Li4TiO4 (P-421c) / r²SCAN / computed band gap: 5.2 eV
dipotassium tetraiodozincate (K2ZnI4) (P21, no. 4) / HSE06 / computed band gap: 4.3 eV
CsTe (Immm, no. 71) / HSE06 / computed band gap: 1.8 eV
TmInO3 (R32, no. 155) / r²SCAN (remark: 4f levels left out) / computed band gap: 3.2 eV
LuO(OH) (Pnma) / HSE06 / computed band gap: 6.5 eV
pre-perovskite lead(II) titanate / HSE06 / computed band gap: 3.5 eV
Tl2SnAs2O6 (P-3m1, no. 164) / HSE06 / computed band gap: 3.4 eV
LuCu5S4 (P21/m) / HSE06 / computed band gap: 1.1 eV
TaCoNi (Imma, no. 74) / r²SCAN / computed band gap: 0.0 eV
Gd2Ru3Os2Ga9 (I4mm, no. 107) / r²SCAN / computed band gap: 0.0 eV
Rb3LaF6 (P21/c) / r²SCAN / computed band gap: 6.8 eV
Ti4RuB2As (I4/mcm) / r²SCAN / computed band gap: 0.0 eV